At the ωB97M-V//ωB97X-D3(BJ) level, the gas-phase electron-impact dissociative ionization SnF$_{4}$(C$_{2}$H$_{4}$) + e⁻ → C$_{2}$H$_{4}$⁺ + SnF$_{4}$ + 2e⁻ (remark: not checked against measurements) shows a thermochemical threshold energy at 0 K of 10.60 eV.
At the HSE06 (partly with r2SCAN force constants) + T-matrix and Boltzmann transport level, As on Ge's site in diamond-cubic Ge [Fd-3m] (charge +1, no free-carrier scattering) (remark: the same calculation in r2SCAN missed its lab check on dopants that give free carriers) shows a lattice thermal conductivity at 300 K (1e17 defects/cm³) of 66.5 W/(m K), a lattice thermal conductivity at 300 K (1e18 defects/cm³) of 66.5 W/(m K), a lattice thermal conductivity at 300 K (1e19 defects/cm³) of 66.2 W/(m K), a lattice thermal conductivity at 300 K (1e20 defects/cm³) of 63.8 W/(m K) and a lattice thermal conductivity at 300 K (1e21 defects/cm³) of 52.5 W/(m K).
According to r2SCAN, V_O with added F near the a-HfO$_{2}$/a-In$_{2}$O$_{3}$ interface (z = 1.3 Å into amorphous In$_{2}$O$_{3}$, with z = 0 at interface 1) (remark: one site in one model; a nearby site is lower; a lower state of another sort isn't counted; a lower structure may be missing; not checked against measurements) has a binding energy (positive if bound) relative to interstitial F 5.8 Å into the amorphous In2O3 (Fermi level at the VBM of amorphous In2O3) of 0.17 eV, a binding energy (positive if bound) relative to interstitial F 5.8 Å into the amorphous In2O3 (Fermi level at mid-gap of amorphous In2O3) of 1.11 eV and a binding energy (positive if bound) relative to interstitial F 5.8 Å into the amorphous In2O3 (Fermi level at the CBM of amorphous In2O3) of 1.11 eV.
At the r2SCAN level, an additional H atom in a-Ta$_{4}$N$_{5}$ (most stable position in a single cell, tantalum neighbors at 2.01, 2.24 and 2.31 Å) (remark: a learned potential made the glass) shows a vibrational frequency of H in the fixed host (lowest of three modes) of 730 cm⁻¹, a vibrational frequency of H in the fixed host (middle of three modes) of 903 cm⁻¹ and a vibrational frequency of H in the fixed host (highest of three modes) of 1175 cm⁻¹.
At the r2SCAN level, a Ga atom (bonded to 4 O; 3.56 Å from the defect) at an O vacancy (charge 0; the missing O was bonded to 3 In; nearest metals In at 1.8 Å, In at 1.8 Å, In at 2.1 Å, Ga at 3.6 Å and Zn at 3.7 Å) in amorphous In-Ga-Zn-O (In:Ga:Zn = 3:1:2) (remark: such values missed their lab check; a learned potential made the glass) shows a quadrupole coupling C_Q of ⁷¹Ga of -10.6 MHz and a field-gradient asymmetry η of 0.69.
At the r2SCAN level, the tellurium–fluorine complex (Te$_{\mathrm{Si}}$–F$_{\mathrm{i}}$) in Si (most favourable atomic arrangement for each defect charge) shows a relaxation volume (charge +1, Fermi level at the valence band top) of 22.3 Å³, a relaxation volume (charge +1, Fermi level at the conduction band bottom) of 19.4 Å³, a slope of the formation energy with tensile biaxial strain in the (001) plane (charge +1, Fermi level at the valence band top) of -170 meV/%, a slope of the formation energy with tensile strain under uniaxial stress along [110] (charge +1, Fermi level at the valence band top, minimum over orientations) of -83 meV/% and a slope of the formation energy with tensile strain under uniaxial stress along [110] (charge +1, Fermi level at the valence band top, maximum over orientations) of -77 meV/%.
According to transition-state theory on optB88-vdW//r2SCAN+rVV10, the reaction BuPO3H2 → O2P(OH)Bu* + H* (by O-H scission; BuPO3H2 = butylphosphonic acid) on amorphous HfO2 with 6.7 OH per nm² (1.19 nm² cell, gas at 10 Pa) (remark: r2SCAN+rVV10 missed its lab check on sticking probabilities; a lower path may exist; one patch of a glass that a learned potential made; with estimated vibrations) has a log10 of the rate constant of the reaction from the adsorbed state in s⁻¹ (250 °C) of 12.9.
At the rev-vdW-DF2 level, AlHF$_{2}$(ads) on Al$_{3}$Ti(110) with Al termination shows a zero-point energy change on adsorption of 0.02 eV, a net Bader charge on the adsorbate of -1.06 e, a work function change on adsorption (one adsorbate per 1.4 nm²) of 0.33 eV and a highest harmonic wavenumber of the adsorbate of 1841 cm-1.